DFT results

At the HSE level, a substitutional Ti impurity at the Mo site in V₇Mo [R3̄m] (substitution level 1/4) (remark: doubtful: it relaxed to a cell whose proportions differ from the given one's by over 8%) shows a density of states N(E) averaged over approximately EF ± 0.4 eV of 1.013 states/eV per atom.

At the PBEsol+U level, the (100) ReCr₂O₆ surface [P4₂/mnm] (6.7 Å slab) (remark: doubtful: it includes the strain energy of another functional's geometry) shows a surface energy γ of 1.7 J m⁻².

According to GGA-PBEsol, Mg₂In₃MnS₈ [R3̄m] has a density of states N(E) averaged over approximately EF ± 0.4 eV of 0.170 states/eV per atom, an electron spin polarization in an energy window around EF of 65.43 % and a maximum local spin moment of 3.651 Bohr magnetons.

At the PET-OMAD-S (machine-learned potential) level, Sc₅Al₃ [P4/mmm] shows an average volume per atom of 20 Å³ per atom.

According to HSE, the (11-20) surface of LaPdGaAl [R3m] (8.5 Å film) has a density of states N(E) averaged over approximately EF ± 0.2 eV of 0.567 states/eV per atom.

At the rev-vdW-DF2 level, Mo3Pt5 [Cmmm] shows a density of states N(E) averaged over approximately EF ± 0.4 eV of 1.055 states/eV per atom.

According to HSE, the (010) MgZn₂O₃ surface [Pmn2₁] (9.6 Å slab) has a surface energy γ of 1.4 J m⁻².

At the BEEF-vdW level, the (112̄0) CoNi₃Cu₂ surface [P3m1] (7.4 Å slab) shows a vacuum work function of 4.6 eV.

According to BLYP, Zr₆ON₃ [R3] has a density of states N(E) averaged over approximately EF ± 0.4 eV of 0.449 states/eV per atom.

According to GGA-PBEsol, a substitutional Zn impurity at the Ge site (next to 2 Ge and 8 Hf) in Hf₄MoGe₃ [C2/c] (substitution level 1/12) has a density of states N(E) averaged over approximately EF ± 0.4 eV of 0.587 states/eV per atom.

At the GGA-PBEsol level, a neutral Ni-site vacancy (site 1 of 4) in FeNi₉Zn₂ [P4/mmm] (48 atoms per supercell, pure elements as reference) shows a ΔEf of 1.9 eV.

According to HSE, the (110) Ti₄AlSb surface [C2/m] (6.8 Å slab) has a vacuum work function of 3.4 eV.